Computed values

trigonal Ni$_{2}$Cu$_{4}$Al$_{9}$ (P$\bar{3}$m1, #164), Fe$_{\mathrm{Ni}}$ defect, 1 in 6 by DFT-r2SCAN => substitution energy E$_{sub}$ 0.9 eV
cubic Mg$_{7}$Au (Fm$\bar{3}$m, #225), Ca$_{\mathrm{Mg}}$ defect (next to 12 Mg), 1 in 56 by DFT-PBEsol (remark: doubtful) => substitution energy E$_{sub}$ 0.4 eV
Cs₂PdI₂Br₄ (I4/mmm), Se substitutional on Br (Se_Br), substitution level 1/16 by DFT-PBEsol (remark: doubtful) => substitution energy E$_{sub}$ 1.3 eV
ZrTi4N5 (I4/m), P substituting for N (next to 5 Ti and 1 Zr), 1 in 15 by DFT (LDA) (remark: doubtful: it includes the strain energy of another functional's geometry) => substitution energy E$_{sub}$ 4.2 eV